pristine W(110), reaction C2H5O* → C2H4O + H* at a full inhibitor layer of ethanol (bound by EtOH → C2H5O* + ½ H2; 6.7 per nm²), 1.48 nm² cell by transition-state theory on rev-vdW-DF2//r²SCAN+rVV10 (remark: r2SCAN+rVV10 missed its lab check on layers' densities and losses; with estimated vibrations) → log10 of the forward reaction rate constant in s⁻¹, T = 250 °C 7.0
N_O in amorphous In-Ga oxide (In:Ga = 3:1), at an O site originally bonded to In at 2.06 Å, In at 2.07 Å, In at 2.10 Å by r²SCAN (remark: a learned potential made the glass; not checked against measurements, and a related check on crystals missed; a single hole may be bound too weakly; one site in one model; in a larger cell the conduction band may take its electrons) → correlation energy U including structural relaxation 0.82 eV
alpha-Al2O3 [R-3c], vacancy of O next to a vacancy of O, charge +1, spin 1/2, about Ci symmetry, nucleus: Al with 5 O at 1.80 to 1.97 Å, 2.92 Å from the atom with the most spin, mean of 2 alike by DD-PBE0 on HSE06 geometries (remark: the isotropic part lacks core polarization) → isotropic component of the aluminum-27 hyperfine interaction 26.3 MHz, b(²⁷Al) = (A∥ − A_iso)/2 4.82 MHz
RhSi [Pnma, No. 62] by r²SCAN + spin-orbit coupling (remark: not checked against measurements) → resistivity–mean free path product for transport along a, constant-λ approximation 110 ×10⁻¹⁶ Ω m², product of bulk resistivity and electron mean free path for current along b, with constant mean free path 16.3 ×10⁻¹⁶ Ω m², product of bulk resistivity and electron mean free path for current along c, with constant mean free path 31.5 ×10⁻¹⁶ Ω m², product of bulk resistivity and electron mean free path, averaged over current directions, with constant mean free path 29.4 ×10⁻¹⁶ Ω m²
α-quartz SiO2, Hf substitutional on Si neighboring an O vacancy, charge -1, spin 1/2, about C1 symmetry, nucleus: Si with 3 O at 1.68 Å and 1 Hf at 2.62 Å, 2.62 Å from the atom with the most spin by r²SCAN on HSE06 geometries (remark: a lower, rearranged state exists; the isotropic part lacks core polarization) → isotropic ²⁹Si hyperfine parameter A_iso 70.4 MHz, anisotropic ²⁹Si hyperfine constant b (A∥ = a + 2b) -10.5 MHz
amorphous In-Ga-Zn-O (In:Ga:Zn = 5:1:3), Zn atom (bonded to 4 O; 3.85 Å from the defect) at an O vacancy holding two H (charge +2; as one H on metal and a hydroxyl; the missing O was bonded to 3 In and 1 Ga; nearest metals Ga at 1.8 Å, In at 2.3 Å, In at 2.3 Å, In at 2.3 Å and In at 3.5 Å) by r²SCAN (remark: not checked against measurements; a learned potential made the glass; without the cell's charged background, about 0.2 eV higher per unit of positive charge; with the core hole its sign may differ) → initial-state Zn 1s core-level binding energy shift relative to the Zn average in the defect-free film 0.33 eV, Zn 1s BE shift (initial state only, same atom, defective minus pristine) 0.10 eV
a-InZnO (In:Zn = 1:2), In atom (with a share of the trapped electrons; neighbours O at 2.09, 2.10, 2.17, 2.21 and 2.63 Å; nearest metal In at 2.96 Å; 2.31 Å from the defect) at an O vacancy holding one H (charge -1; as H on metal; the missing O was bonded to 4 In; nearest metals In at 1.9 Å, In at 2.2 Å, In at 2.3 Å, In at 2.7 Å and Zn at 2.9 Å) by HSE06 on r²SCAN geometries (remark: such values missed their lab check, which had only other elements; a learned potential made the glass; it may ionize in a larger cell; metals trap two of the electrons, and in HSE06 such forms are almost never as stable as charge +1; the sign means little, as η is near 1) → indium-115 quadrupolar coupling C_Q -279 MHz, EFG asymmetry parameter η 0.88
Pt(MeCp)Me3 adsorbed on hydroxylated monoclinic HfO2(-111), with 2.3 terminal OH, 2.3 bridging OH and 2.3 H2O per nm², coverage 0.76 per nm², intact by ωB97M-V//r²SCAN+rVV10 (remark: not checked against measurements) → E_ads (negative for stable adsorption) -0.86 eV
the reaction CH3CH2CH* → CH3CH2C* + H* on Ru(10-15) by harmonic transition-state theory on RPBE//rev-vdW-DF2 → log10(k1/s⁻¹), forward step, T = 200 °C 12.0, log10(k1/s⁻¹), forward step, T = 300 °C 12.2, log10(k1/s⁻¹), forward step, T = 400 °C 12.3, base-10 logarithm of the per-site reverse rate constant in s⁻¹ at 300 °C and unit coverages 8.3
amorphous Si44O66 (SiOₓ, x = 1.5), reaction Si-O + HF → Si-F + H-O of one molecule with one Si-O bond, at one 1.65 Å bond picked for a low product, with the attacked Si bonded to 2 O and 2 Si, and the leaving O to 2 Si at an angle of 153° to the bond by r²SCAN+rVV10 (remark: this method missed its lab check on reaction energies; the glass is a bond-switching model) → ΔrG at 25 °C and gas partial pressures of 1 bar each -0.21 eV, ΔrG at 400 °C and gas partial pressures of 1 bar each 0.32 eV, ΔrG at 900 °C and gas partial pressures of 1 bar each 1.00 eV
MgO [Fm-3m], N on O's site, charge +2, spin 1/2, about C2v symmetry, nucleus: N with 1 O at 1.46 Å and 4 Mg at 1.98 to 2.33 Å, part of the defect and with the most spin by HSE06 (remark: this charge is never the stable one) → ¹⁴N isotropic hyperfine coupling constant 22.7 MHz, axial part b of the ¹⁴N hyperfine interaction (A∥ = a_iso + 2b) 37.9 MHz, ¹⁴N nuclear quadrupole coupling constant -8.84 MHz, EFG asymmetry parameter η 0.48, N↑ − N↓ in the atom's Voronoi cell 0.725 electrons, PAW-sphere s spin population of the atom 0.018 electrons
ligand exchange between [Sb(OH)4]⁻ and C2H4O2 yielding [Sb(C2H3O2)(OH)3]⁻ and H2O in aqueous solution, ligand, in any protonation state: acetate by PBE0-D3(BJ)/SMD//B3LYP-D4 with no outer waters (remark: not checked against measurements, and ωB97M-V/SMD's mean absolute error on binding constants is 8.1 log units) → base-10 logarithm of the equilibrium constant at 25 °C 8.2
gas-phase ion-pair formation e⁻ + HfCl(NMe2) → HfCl⁺ + NMe2⁻ + e⁻ by CCSD(T)//ωB97X-D3(BJ) (remark: not checked against measurements; the spin-orbit correction may lower a closed shell slightly too much) → Eth (thermochemical, 0 K) 10.74 eV
zinc blende InP, Mn substitutional on In, charge -1, 5 unpaired electrons, no free-carrier scattering, 1e20 defects/cm³, 300 K, relaxation-time approximation by r²SCAN + T-matrix and Boltzmann transport (remark: this method missed its lab check on dopants that give free carriers; the defect's scattering is probably a little low; leaves out scattering by the defect's spin or reorientation; the change in the bonds probably reaches beyond the atoms calculated) → phonon frequency f_50 at 50% of the accumulated κph 1.3 THz, MFP at the 50% point of the phonon thermal conductivity accumulation function 530 nm
sinoite (Si2N2O), H at an interstitial site neighboring H at an interstitial site, charge 0, atom: O with 2 Si at 1.62 Å, 2.3 Å from the defect by r²SCAN ΔSCF (remark: such values missed their lab check) → O 1s BE shift vs. pristine crystal -0.12 eV, initial-state term of ΔEB(O 1s) (defective minus perfect crystal) -0.15 eV, core-hole screening component of the oxygen 1s XPS chemical shift vs. the defect-free crystal 0.03 eV
dissociation of adsorbed Mo(NH3)Cl3 into adsorbed Mo(NH3)Cl2 and Cl on Mo/N-terminated β-Mo2N(001) by rev-vdW-DF2 → d(Mo–Cl) at the transition state for the bond being cleaved 3.42 Å, imaginary frequency of the transition state (magnitude, rigid slab) 40 cm-1, net Bader charge on the adsorbate in the activated complex -0.90 e, ZPE difference between transition state and initial state -0.01 eV
an isolated pair of neutral S and Sr atoms, lowest electronic state found, spin-unrestricted by scalar-relativistic r²SCAN → difference between the numbers of majority- and minority-spin electrons at 0.2 Å 0.00, difference between the numbers of majority- and minority-spin electrons at 0.25 Å 0.00, difference between the numbers of majority- and minority-spin electrons at 0.3 Å 0.00, difference between the numbers of majority- and minority-spin electrons at 0.35 Å 0.00, difference between the numbers of majority- and minority-spin electrons at 0.4 Å 0.00, difference between the numbers of majority- and minority-spin electrons at 0.45 Å 0.00
amorphous SiOCN with 11 at.% H (Si40O40N18C10H14 model), reaction Si-C + NH3 → Si-NH2 + H-C of one molecule with one Si-C bond, at one 1.84 Å bond picked as typical, with the attacked Si bonded to 1 O and 3 C, and the leaving C to 2 H and 2 Si at angles of 105°, 109° and 114° to the bond by rev-vdW-DF2 on r²SCAN+rVV10 geometries (remark: barely checked against measurements; the glass is a bond-switching model; other bonds change too; probably about 0.2 eV too low, to judge by coupled cluster on molecules; includes the molecule's move from another atom, where it may react more easily) → barrier height from the molecule's lowest-energy configuration adjacent to the bond 3.00 eV
non-crystalline AlN, reaction Al-N + NH3 → Al-NH2 + H-N of one molecule with one Al-N bond, at one 1.84 Å bond picked as typical, with the attacked Al bonded to 4 N, and the leaving N to 4 Al at angles of 85°, 126° and 129° to the bond by r²SCAN on r²SCAN+rVV10 geometries (remark: the same calculation in r2SCAN+rVV10 missed its lab check on reaction energies; a learned potential made the glass; other bonds change too; the search is unsure in glasses with a metal; the attacked bond doesn't fully break; includes a lasting rearrangement of the glass) → reaction energy ΔE referenced to the isolated molecule and the bare glass, negative if favorable 2.20 eV
amorphous InGaZnO4 (cooled at 3 K/ps), Zn atom (bonded to 4 O; to 5 O without the defect; 2.45 Å from the defect) at interstitial H (charge -1; as H on metal; nearest metals In at 1.7 Å, Zn at 2.5 Å, Ga at 2.7 Å, Ga at 2.7 Å and Ga at 3.6 Å) by LAK on r²SCAN geometries (remark: such values missed their lab check; a learned potential made the glass; usually not the lowest form at this charge; includes a lasting rearrangement of the glass) → ⁶⁷Zn quadrupole coupling constant (C_Q) 30.4 MHz
NH3 adsorption on Si(100)-2×1 with a single F on each atom of every dimer, coverage 0.85 per nm², intact by r²SCAN+rVV10 → total Bader charge summed over the adsorbate atoms, net of nuclear charge 0.07 e, vacuum-level change caused by the adsorbate -0.63 eV
clean copper (111) surface, ordered monolayer of the thiol C11H24S (R-SH → RS* + ½ H2, R = undecyl), 4.55 molecules per nm², 1 per cell by optB88-vdW on rev-vdW-DF2 geometries (remark: not checked against measurements; noisy by about 0.05 eV) → Φ_bare 5.09 eV
amorphous Ga-Zn oxide (Ga:Zn = 1:2), Zn atom (neighbours O at 1.86, 1.93 and 1.94 Å; nearest metal Ga at 2.84 Å; 2.45 Å from the defect) at an O vacancy (charge +1; the missing O was bonded to 4 Zn; nearest metals Zn at 1.8 Å, Zn at 2.4 Å, Zn at 2.5 Å, Zn at 2.5 Å and Ga at 3.2 Å) by r²SCAN (remark: not checked against measurements; a learned potential made the glass; the isotropic part lacks core polarization; this form is never the stable one in HSE06) → isotropic ⁶⁷Zn hyperfine coupling constant 24.6 MHz, ⁶⁷Zn HFC tensor principal value of least magnitude 22.3 MHz, ⁶⁷Zn hyperfine tensor eigenvalue of second-largest magnitude 23.0 MHz, ⁶⁷Zn HFC tensor principal value of greatest magnitude 28.5 MHz
Sr [Im-3m, No. 229], r2SCAN structure by HSE06 + Boltzmann transport with a constant mean free path (remark: the same calculation in r2SCAN missed its lab check) → ordinary Hall effect (OHE) coefficient at 295 K (weak field, negative for electrons) -0.989 ×10⁻¹⁰ m³/C